r2SCAN run on stannite-type copper magnesium tin sulfide finished: r2SCAN-calculated gap in the absence of spin-orbit effects = 0.62 eV; vs measured: band gap 1.6 eV
r²SCAN+U+rVV10 run on KCdMnCl5 (C2/c) finished: mean atomic spin moment of manganese including its induced spin density = 5 μ_B
r2SCAN run on cubic NbNiRhIn (F4̄3m) finished: distance between the nearest niobium and nickel atoms = 2.72 angstrom, distance between the nearest niobium and rhodium atoms = 2.72 angstrom, distance between the nearest nickel and indium atoms = 2.72 angstrom
r2SCAN run on monoclinic K₃Cm(PO₄)₂ (P2₁/m) finished: formation enthalpy = -2.8 eV/atom